DFT results

Calculations on Rb2Li2TiS4 [C222] with the Bethe-Salpeter equation (on r2SCAN's bands) yield a binding energy of the lowest singlet exciton by the Bethe-Salpeter equation of 1.350 eV, a height of the first bright exciton above the lowest singlet of 298 meV, a total oscillator strength of the first bright exciton of 0.30 per nm³, a best-polarised oscillator strength of the first bright exciton of 0.9 per nm³ and a height of the lowest singlet exciton above the lowest triplet of 144.8 meV.
Calculations on trigonal LaAuCdP2 [P3m1, No. 156] with DFT-r2SCAN yield a volume of 22.7 Å³ per atom.
Calculations on Ca2CuAlSi2 [P-6m2] with DFT-r2SCAN yield a magnetic moment of 0.00 μB per atom.
With r2SCAN+rVV10, we obtain for monoclinic CaLu2Te4 [P2/m, No. 10] a density-of-states mass of the electrons of 0.55 mₑ, an electron mass in the lightest direction of 0.22 mₑ, an electron mass in the heaviest direction of 2.71 mₑ, an electrons' distance to the next band at their edge of 1.52 eV, a density-of-states mass of the holes of 0.64 mₑ and a hole mass in the lightest direction of 0.33 mₑ.
With DFT-PBEsol, we obtain for tetragonal ScAlGe [I4/mmm, No. 139] a resistivity at 300 K of a square wire 8 nm wide of 43.8 μΩ cm.
With r2SCAN+rVV10, we obtain for KMgH2F [P4/mmm] a density of 2.24 g/cm³, an energy above competing phases of 20 meV/atom and a cohesive energy of 3.10 eV/atom.
Calculations on La3Au [P4/mmm] with DFT-r2SCAN yield a volume of 31.8 Å³ per atom.
With DFT-r2SCAN, we obtain for TbAs [Fm-3m] (remark: 4f levels left out) a complexity factor with 10²⁰ electrons per cm³ at 300 K of 3.7, a complexity factor with 10²⁰ holes per cm³ at 300 K of 1.9 and a Seebeck coefficient without doping at 300 K on which both models of scattering agree of -6 μV/K.